C3H12GaN (R3m), under 2 GPa pressure
functional: LDA
remark: doubtful
hole mass (harmonic mean over directions): 1.293 m_e

HfY2O5 (Cmcm)
functional: GGA-PBEsol
hole mass (harmonic mean over directions): 1.635 m_e

Ge2SnSiO8 (Pmmm), -1% uniaxial strain along [001]
functional: GGA-PBEsol
hole mass (harmonic mean over directions): 1.397 m_e
energy relative to the unstrained cell: 1.489 meV/atom
uniaxial stress, positive in tension: -4.560 GPa

GeTiO4 (C2), lattice fixed to that of GeSiO4
functional: GGA-PBEsol
remark: doubtful
hole mass (harmonic mean over directions): 4.197 m_e

PtSnS4 (C2/m)
functional: MS2
hole mass (harmonic mean over directions): 0.692 m_e

CS2 (P4_2/mnm), under 1.5 GPa pressure
functional: HSE
remark: doubtful
hole mass (harmonic mean over directions): 0.769 m_e

Li4OBr2 (I4/mmm), -1% equibiaxial strain in (110)
functional: GGA-PBEsol
hole mass (harmonic mean over directions): 1.562 m_e
energy relative to the unstrained cell: 0.771 meV/atom
mean in-plane stress, positive in tension: -0.829 GPa

In2CdSiO6 (R3), ordered, space group R3, 62% unlike pairs
functional: r²SCAN
remark: doubtful
hole mass (harmonic mean over directions): 2.640 m_e